Calculated properties

GGA-PBEsol gives cubic ordered Na0.25Li0.75Br [Pm-3m, #221] (remark: doubtful) a static permittivity of 17. GGA-PBEsol predicts that half-Heusler TiCoSb [F-43m, #216] ((001) biaxial strain, ε = +2.4%) has a static permittivity of 32. GGA-PBEsol predicts that cubic Na3AgBr4 [Pm-3m, #221] has a static permittivity of 10. GGA-PBEsol gives NaCl-type SrS ((111) biaxial strain, ε = +3%) a static permittivity of 12. In experiments on unstrained SrS (Fm-3m), the static permittivity is 9.4. GGA-PBEsol gives zinc-blende BP [F-43m, #216] ((001) biaxial strain, ε = +1.5%) a static permittivity of 9. When unstrained BP (zincblende, F-43m) is measured, the static permittivity is 11 (300 K). GGA-PBEsol gives 2H-SiC [P63mc] (+1.5% biaxial strain in the (0001) plane) a static permittivity of 11. As measured, unstrained SiC (phase not stated) has a static permittivity of 10.03. GGA-PBEsol predicts that ZnCd3Se4 [Cm] (remark: doubtful) has a static permittivity of 11. GGA-PBEsol gives rhombohedral CaMgSi2O6 [R-3, #148] a static permittivity of 8. In experiments on CaMgSi2O6 (diopside, C2/c), the static permittivity is 10. GGA-PBEsol predicts that cubic Cu3TaSe4 [P-43m, #215] has a static permittivity of 8. GGA-PBEsol gives orthorhombic Mg4H5F3 [Imm2, #44] a static permittivity of 8. GGA-PBEsol gives trigonal BeCdZnTe3 [P3m1, #156] (remark: doubtful) a static permittivity of 11. GGA-PBEsol predicts that cubic ordered Cs0.25K0.75Br [Pm-3m, #221] has a static permittivity of 7. GGA-PBEsol predicts that MgZnSe2 [R-3m] (remark: doubtful) has a static permittivity of 35. GGA-PBEsol gives ZrPtGe [F-43m] a static permittivity of 21. GGA-PBEsol predicts that ceria (CeO2) (at p = 6 GPa) has a static permittivity of 26. As measured, CeO2 (Fm-3m) at ambient pressure has a static permittivity of 26 (bulk). GGA-PBEsol predicts that tetragonal ScAlP2 [P-4m2, #115] (remark: doubtful) has a static permittivity of 13. GGA-PBEsol gives rhombohedral ordered Sc0.5In0.5N [R-3m, #166] a static permittivity of 42. GGA-PBEsol gives rock-salt BaS [Fm-3m] (at 1.5 GPa) a static permittivity of 14. As measured, BaS (Fm-3m) at ambient pressure has a static permittivity of 11.3. GGA-PBEsol gives rhombohedral Cu2InScO4 [R-3m, #166] (remark: doubtful) a static permittivity of 11. GGA-PBEsol gives orthorhombic Si2As2O [Cmc21, #36] a static permittivity of 12. GGA-PBEsol predicts that rhombohedral HfSiC2 [R3m, #160] (remark: doubtful) has a static permittivity of 17. GGA-PBEsol predicts that monoclinic Na3ScIn2S6 [C2/m, #12] has a static permittivity of 16. GGA-PBEsol predicts that ZrCO4 [I41/amd] has a static permittivity of 14. GGA-PBEsol gives rhombohedral Ba2SrAl3Ge3H3 [R3, #146] (remark: doubtful) a static permittivity of 20. GGA-PBEsol predicts that cubic Li8SeO3 [Pm-3m, #221] has a static permittivity of 12. PBEsol+U gives trigonal ZnSiN2 [P3m1, #156] (remark: doubtful) a static permittivity of 10. GGA-PBEsol gives tetragonal MgZn2S2Se [I-4m2, #119] a static permittivity of 9. GGA-PBEsol predicts that cubic Ca3SbCl3 [Pm-3m, #221] has a static permittivity of 19. GGA-PBEsol predicts that cubic ordered AlSb0.75As0.25 [P-43m, #215] (remark: doubtful) has a static permittivity of 13. GGA-PBEsol gives trigonal AlBPSb [P3m1, #156] (remark: doubtful) a static permittivity of 12. GGA-PBEsol gives LiZnN [F-43m] (remark: doubtful) a static permittivity of 16. GGA-PBEsol gives Li8Se3O [Pm-3m] a static permittivity of 16.